DFT results

Boltzmann equation in r2SCAN run on Lu₂O₂(CN₂) in P-3m1, temperature: 300 finished: mean lattice thermal conductivity in r2SCAN at 300 K = 7.08 W/(m K), lattice thermal conductivity in its worst direction at 300 K by the Boltzmann equation in r2SCAN = 5.12 W/(m K), ratio of the best direction's lattice thermal conductivity to the worst's at 300 K by the Boltzmann equation in r2SCAN = 1.58, mean width of the phonons, as a share of their frequency, at 300 K by the Boltzmann equation in r2SCAN = 2.19 %, share of the lattice thermal conductivity that is tunnelling between modes at 300 K by the Boltzmann equation in r2SCAN = 3.72 %
Boltzmann equation in r2SCAN run on Ag₂MgGeTe₄ in I-4, temperature: 300 finished: mean lattice thermal conductivity in r2SCAN at 300 K = 1 W/(m K), lattice thermal conductivity in its worst direction at 300 K by the Boltzmann equation in r2SCAN = 1.03 W/(m K), ratio of the best direction's lattice thermal conductivity to the worst's at 300 K by the Boltzmann equation in r2SCAN = 1.05, mean width of the phonons, as a share of their frequency, at 300 K by the Boltzmann equation in r2SCAN = 4.04 %, share of the lattice thermal conductivity that is tunnelling between modes at 300 K by the Boltzmann equation in r2SCAN = 7.54 %
Boltzmann equation in r2SCAN run on pyrochlore Er₂Pt₂O₇, temperature: 300 finished: mean lattice thermal conductivity in r2SCAN at 300 K = 17.08 W/(m K), lattice thermal conductivity in its worst direction at 300 K by the Boltzmann equation in r2SCAN = 17.08 W/(m K), ratio of the best direction's lattice thermal conductivity to the worst's at 300 K by the Boltzmann equation in r2SCAN = 1.00, mean width of the phonons, as a share of their frequency, in r2SCAN at 300 K = 1.4 %, share of the lattice thermal conductivity that is tunnelling between modes at 300 K by the Boltzmann equation in r2SCAN = 2.28 %
Boltzmann equation in r2SCAN run on Ga2SiO5 in Pnnm, temperature: 300 finished: mean lattice thermal conductivity in r2SCAN at 300 K = 5.39 W/(m K), lattice thermal conductivity in its worst direction at 300 K by the Boltzmann equation in r2SCAN = 3.94 W/(m K), ratio of the best direction's lattice thermal conductivity to the worst's at 300 K by the Boltzmann equation in r2SCAN = 1.57, mean width of the phonons, as a share of their frequency, at 300 K by the Boltzmann equation in r2SCAN = 2.86 %, share of the lattice thermal conductivity that is tunnelling between modes at 300 K by the Boltzmann equation in r2SCAN = 9.85 %